DFT results

α-cristobalite SiO2(101) with a single-silanol density of 4.9 nm⁻², reaction In-O-H* + SiCl4 → In-O-SiCl3* + HCl (next cycle's ligand exchange; following O-H* + InMe3 → O-InMe2* + CH4 and then O-InMe2* + H2O → O-InMe(OH)* + CH4 and then O-InMe(OH)* + H2O → O-In(OH)2* + CH4; the grafted In is bonded to one O and one OH of the surface), 1.63 nm² surface cell
functional: RPBE//r2SCAN+rVV10
remark: r2SCAN+rVV10 missed its lab check on barriers; a lower path may exist; other bonds change too; the starting surface has a lower form
activation barrier (from an intermediate): 1.08 eV
transition-state energy (relative to the separated reactants): 0.66 eV
reverse barrier (from an intermediate): 1.33 eV

Ge(111) with each top-layer Ge atom bearing one H, reaction Ge-H* + AlMe3 → Ge-AlMe2* + CH4 (ligand exchange on a hydrogen-ended surface), surface cell area 1.25 nm²
functional: RPBE//r2SCAN+rVV10
remark: not checked against measurements
activation barrier (from the adsorbed state): 0.97 eV
transition-state energy (relative to the separated reactants): 1.09 eV
reverse barrier (from the adsorbed products): 1.54 eV
overall barrier (largest rise from any state to a later one, desorption included): 1.09 eV